First-principles data

Compound, System, Functional, Remark, Result
amorphous Ga-Zn oxide (Ga:Zn = 1:5), "O atom (bonded to 4 Zn; 3.67 Å from the defect) at interstitial H (charge -1; as H on metal; nearest metals Zn at 1.6 Å, Zn at 1.8 Å, Zn at 3.1 Å, Zn at 3.2 Å and Ga at 3.3 Å)", DFT (r2SCAN), such values missed their lab check; a learned potential made the glass; usually not the lowest form at this charge, quadrupole coupling C_Q of ¹⁷O 2.04 MHz; field-gradient asymmetry η 0.52
tetragonal (P42/nmc) Hf0.5Zr0.5O2 with Pr on 12.5% of the cation sites and compensating vacancies on 3.12% of the O sites, "stress-free, one quasi-random Hf14Zr14Pr4O62 cell", DFT (LDA), not checked against measurements, shortest edge of the pseudocubic cell 5.085 Å; middle edge of the pseudocubic cell 5.089 Å; longest edge of the pseudocubic cell 5.115 Å
bare Rh(111), "surface Rh atom (bonded to 9 Rh, and to N of the adsorbate; 0.1 Å above the adsorbate-free surface's top heavy atom; one of 3 alike) beside the adsorbed product of the step NMe2* → NMe* + CH3* (earlier: NMe2 is adsorbed alone), coverage 1.01 per nm²", r2SCAN ΔSCF on r2SCAN+rVV10 geometries, "its lab check passed, but had no case like this; the product may have lower forms", "core-level Rh 3d5/2 binding energy (from the Fermi level, calibrated to one measured line) 307.21 eV; core-level Rh 3d5/2 binding-energy shift (relative to the substrate's own line) -0.01 eV; initial-state part of the Rh 3d5/2 shift (relative to the substrate's own line) -0.15 eV; final-state (screening) part of the Rh 3d5/2 shift (relative to the substrate's own line) 0.14 eV"
cubic zinc-blende ZnO with 4.17% of the cations substituted by Na and 4.17% by Ga, "σ = 0, single SQS configuration, Zn44Na2Ga2O48", DFT (r2SCAN), not checked against measurements, energy relative to the wurtzite phase 28.2 meV per formula unit